Computed values

* splitting of a free CHFClBr molecule into neutral CFClBr and H fragments: r²SCAN-D4//ωB97X-D3(BJ) (remark: not checked against measurements) BDE(0 K) 3.86 eV
* the gas-phase dissociation Sn(OH)4 → Sn(OH)3 + OH: CCSD(T)//ωB97X-D3(BJ) (remark: not checked against measurements) BDE(0 K) 3.89 eV
* splitting of a free RhOCl molecule into neutral RhO and Cl fragments: r²SCAN-D4//ωB97X-D3(BJ) (remark: not checked against measurements) BDE(0 K) 3.48 eV
* the gas-phase dissociation EtCHO → CH3CHCHO + H, parent molecule: propanal: r²SCAN-D4//ωB97X-D3(BJ) (remark: not checked against measurements) BDE(0 K) 3.53 eV
* gas-phase dissociation InH(NEtMe) → InH + NEtMe: PBE0-D3(BJ)//ωB97X-D3(BJ) (remark: not checked against measurements) BDE(0 K) 1.05 eV
* gas-phase dissociation Mo(NtBu)2Br → Mo(NtBu)Br + NtBu: PBE0-D3(BJ)//ωB97X-D3(BJ) (remark: not checked against measurements) BDE(0 K) 4.29 eV
* splitting of a free RuBr2(CO)3 molecule into neutral RuBr(CO)3 and Br fragments: ωB97M-V//ωB97X-D3(BJ) (remark: not checked against measurements) BDE(0 K) 2.31 eV
* splitting of a free InH2I molecule into neutral InHI and H fragments: r²SCAN-D4//ωB97X-D3(BJ) (remark: not checked against measurements) BDE(0 K) 2.74 eV
* the gas-phase dissociation Ga(allyl)Me2 → GaMe2 + allyl: PBE0-D3(BJ)//ωB97X-D3(BJ) (remark: not checked against measurements) BDE(0 K) 2.44 eV
* the gas-phase dissociation SiF(OMe) → SiF + OCH3: r²SCAN-D4//ωB97X-D3(BJ) (remark: not checked against measurements) BDE(0 K) 4.74 eV
* gas-phase dissociation HfF2(NMe2)2 → HfF2(NMe2) + NMe2: ωB97M-V//ωB97X-D3(BJ) (remark: not checked against measurements) BDE(0 K) 4.04 eV
* gas-phase dissociation SnH3(OiPr) → SnH3 + OiPr: ωB97M-V//ωB97X-D3(BJ) (remark: not checked against measurements) BDE(0 K) 3.30 eV
* gas-phase HfF4(C2H4) fragmentation yielding HfF4 and C2H4: r²SCAN-D4//ωB97X-D3(BJ) (remark: not checked against measurements) BDE(0 K) 0.36 eV
* gas-phase dissociation BCl2(StBu) → BCl2 + StBu: B2GP-PLYP-D3(BJ)//ωB97X-D3(BJ) (remark: not checked against measurements) BDE(0 K) 4.37 eV
* gas-phase GaCl(NH3) fragmentation yielding GaCl and NH3: B2GP-PLYP-D3(BJ)//ωB97X-D3(BJ) (remark: not checked against measurements) BDE(0 K) 0.39 eV
* splitting of a free TaCl(NH2) molecule into neutral Ta(NH2) and Cl fragments: ωB97M-V//ωB97X-D3(BJ) (remark: not checked against measurements; a ground state's spin is unsure; spin-contaminated) BDE(0 K) 5.02 eV
* scission of a free B2Cl4 molecule yielding two separate BCl2 fragments, parent molecule: diboron tetrachloride: B2GP-PLYP-D3(BJ)//ωB97X-D3(BJ) (remark: not checked against measurements) BDE(0 K) 4.27 eV
* gas-phase dissociation ZrCp(OH)2 → Zr(OH)2 + Cp: ωB97M-V//ωB97X-D3(BJ) (remark: not checked against measurements; a ground state's spin is unsure) BDE(0 K) 4.66 eV
* the gas-phase dissociation AlCl(SH) → AlCl + SH: ωB97M-V//ωB97X-D3(BJ) (remark: not checked against measurements) BDE(0 K) 1.84 eV
* splitting of a free MoOCl(NH2) molecule into neutral MoCl(NH2) and O fragments: B2GP-PLYP-D3(BJ)//ωB97X-D3(BJ) (remark: not checked against measurements; a ground state's spin is unsure) BDE(0 K) 6.72 eV
* gas-phase dissociation HfCp(NH2)2 → Hf(NH2)2 + Cp: r²SCAN-D4//ωB97X-D3(BJ) (remark: not checked against measurements; the spin-orbit correction may lower a closed shell slightly too much) BDE(0 K) 4.59 eV
* gas-phase RuF3(NH2) fragmentation yielding RuF3 and NH2: ωB97M-V//ωB97X-D3(BJ) (remark: not checked against measurements; a ground state's spin is unsure) BDE(0 K) 2.28 eV
* the gas-phase dissociation IrHF → IrH + F: B2GP-PLYP-D3(BJ)//ωB97X-D3(BJ) (remark: not checked against measurements; a ground state's spin is unsure) BDE(0 K) 3.86 eV
* gas-phase dissociation GaMe2(NMe2) → GaMe2 + NMe2: r²SCAN-D4//ωB97X-D3(BJ) (remark: not checked against measurements) BDE(0 K) 3.18 eV